DFT results

tetragonal Fe₃CoPt₄ (P4/mmm, no. 123), (110) slab, 5.7-Å-thick slab by WC → magnetization M 1.7 μB/atom
orthorhombic triiron boride (Fe₃B) (Pnma, no. 62), (010) slab, 6.5-Å-thick slab by PBEsol+SOC → magnetization M 1.6 μB/atom
cubic Ta₂Co₆B (Fm-3m, no. 225), (111) slab, 4.2-Å-thick slab by r²SCAN → magnetization M 0.5 μB/atom
rhombohedral PdNi₂RhO₆ (R3, no. 146) by r²SCAN → magnetization M 0.3 μB/atom
monoclinic americium diiodide (AmI₂) (P2₁/c, no. 14), (001) slab, 11.4-Å-thick slab by PBEsol → magnetization M 2.3 μB/atom
Mn3Ge (P63/mmc), (10-11) surface, 15.0 Å film by r²SCAN → magnetization M 2.7 μB/atom
monoclinic Eu₂PtCuAl₄ (Pm, no. 6) by r²SCAN → magnetization M 1.8 μB/atom
PrNiON (Pmmm) by HSE06 → magnetization M 0.5 μB/atom
tetragonal V₂RhPd₂ (I4/mmm, no. 139), (101) slab, 8.0-Å-thick slab by r2SCAN+D3(BJ) (remark: doubtful) → magnetization M 0.3 μB/atom
Sc2TaNbGe2, (001) film, about 15 Å thick, with Ti for the outermost Sc by optB86b-vdW → magnetization M 0.1 μB/atom
orthorhombic Co₃PdNi (Cmcm, no. 63), (010) slab, 11.2-Å-thick slab by LDA → magnetization M 1.2 μB/atom
trigonal Mn₂Ga₂Si (P-3m1, no. 164) by rMS-RPBEl → magnetization M 0.9 μB/atom